Simulation summary

rev-vdW-DF2 predicts that the cleavage of NH3* into NH2* and H* on the (10-15) face of ruthenium predosed with 1.2 chd per square nanometre (1.69 nm² cell, chd: 1,3-cyclohexadiene) (remark: this method missed its lab check on clean surfaces' barriers; the clean surface's cell may differ in width) has a ΔETS relative to the clean surface (gas-phase reference for both) of 0.34 eV.